baddeleyite (ZrO2), vacancy–germanium complex (V_O–Ge_Zr), charge +2, on the O site with 3 Zr at 2.05 to 2.16 Å, atom: Zr with 6 O at 2.03 to 2.24 Å, 2.2 Å from the defect by PBEsol ΔSCF on r2SCAN geometries (remark: such values missed their lab check, which had only other elements) → core-level Zr 3d binding-energy shift (relative to the perfect crystal) 0.58 eV